First-principles data

| Formula | Space group | System | Functional | Remark | Result |
|---|---|---|---|---|---|
| Cu2CdGeTeS3 | Cm | F on Te's site | HSE06 | - | (1+/1-) charge transition level above the VBM 0.91 eV; (1+/1-) charge transition level below the CBM 0.29 eV |
| Rb3Tl2I5 | C2/m | Pb on Tl's site | HSE06 | - | (1+/0) charge transition level above the VBM 2.97 eV; (1+/0) charge transition level below the CBM 0.83 eV; (0/1-) charge transition level above the VBM 3.05 eV; (0/1-) charge transition level below the CBM 0.75 eV; (1-/2-) charge transition level above the VBM 3.65 eV; (1-/2-) charge transition level below the CBM 0.16 eV |
| AgGa2AsSe2 | I-4m2 | Se on As's site | HSE06 | - | (1+/0) charge transition level above the VBM 0.90 eV; (1+/0) charge transition level below the CBM 0.01 eV |
| BaGe4O9 | P321, No. 150 | F_O, site 6g at 0.11 0.79 0.69 | r²SCAN with HSE06 band edges | The perfect crystal gains by a distortion that a defect or a carrier set off in another calculation, so it is probably unstable at 0 K, and these numbers are for the undistorted form | (1+/1-) charge transition level above the VBM 3.87 eV; (1+/1-) charge transition level below the CBM 1.33 eV |
| Sr3Al3Ge2SbO14 | P321, No. 150 | F_O, site 2d at 1/3 2/3 0.82 | HSE06 | - | (1+/1-) charge transition level above the VBM 4.03 eV; (1+/1-) charge transition level below the CBM 1.44 eV |
| sillimanite (Al2SiO5) | - | Sm on Al's site, site 4c at 0.15 0.25 0.36 | r²SCAN with HSE06 band edges | 4f levels left out | (1+/0) charge transition level above the VBM 1.49 eV; (1+/0) charge transition level below the CBM 5.59 eV; (0/2-) charge transition level above the VBM 6.84 eV; (0/2-) charge transition level below the CBM 0.23 eV |
| Ag2In2Te3S | C2, No. 5 | Mn_In | r²SCAN+rVV10 with HSE06 band edges | - | (0/1-) charge transition level above the VBM 0.18 eV; (0/1-) charge transition level below the CBM 0.88 eV |
| SrSi7N10 | Pc, No. 7 | Tb_Sr | r²SCAN with HSE06 band edges | 4f levels left out | (1+/0) charge transition level above the VBM 4.01 eV; (1+/0) charge transition level below the CBM 1.31 eV; (0/1-) charge transition level above the VBM 4.47 eV; (0/1-) charge transition level below the CBM 0.85 eV; (1-/2-) charge transition level above the VBM 4.55 eV; (1-/2-) charge transition level below the CBM 0.77 eV |